First-principles data

1. anticotunnite Li2O: r2SCAN-L (remark: doubtful: the differences between the cells may be largely numerical noise or rounding) conduction-band effective mass 0.82 m_e
2. CdI2-type NiO2, +1.6% [1-100] uniaxial strain, lateral dimensions fixed: MGGAC (remark: doubtful) conduction-band effective mass 0.93 m_e
3. monoclinic C14H8Se2 (#14), -1% (100) biaxial strain: HSE06+D3(BJ) conduction-band effective mass 1.99 m_e
4. rhombohedral Ba2ScBiO6 (#148), keeping the Pb2ScBiO6 lattice: DFT-HSE06 conduction-band effective mass 0.53 m_e